Simulation summary

crystal & space group & system & method & remark & result \\
\hline
CaAsN & P2_1/m & V_As (q = 0) defect, 48-atom cell & HSE06 hybrid DFT & doubtful: the moment doesn't fit the electron count, so bands are partly filled on this k-mesh & calculated E_gap (HOMO-LUMO) 0.000 eV; net μ_spin per cell 1.25 μB; largest atomic spin magnetic moment 0.642 μB \\
BaMnP & P4/nmm & - & SevenNet-l3i5 (machine-learned potential) & doubtful: it relaxed to a cell whose proportions differ from the given one's by over 8% & formation energy -0.7 eV per atom \\
lead oxide (Pb3O4) & Pbam & - & DFT (PBEsol) & - & directional harmonic mean hole mass ⟨1/m_h*⟩⁻¹ 0.414 m0; median optical transition energy E_med 5.030 eV \\
(100)-oriented InGaPSb surface & Pmm2 & 18.9 Å film & HSE06 hybrid DFT & - & calculated energy gap 0.9 eV \\